Simulation summary

crystal; system; method; C_Q(⁶⁹Ga) [MHz]; η_EFG; spin density integrated over the atom's Voronoi cell [electrons]; site-projected net spin of s character (PAW sphere) [electrons]; p-projected spin magnetization within the atom's PAW sphere [electrons]; atomic d spin population ρ_d (PAW sphere) [electrons]
GaN; Ag_Ga defect, charge +1, spin 3/2, about C3v symmetry, nucleus: Ga with 4 N at 1.93 to 1.95 Å, 3.24 Å from the atom with the most spin, mean of 6 alike; HSE06; 9.57; 0.48; -0.001; -0.004; -0.005; 0.008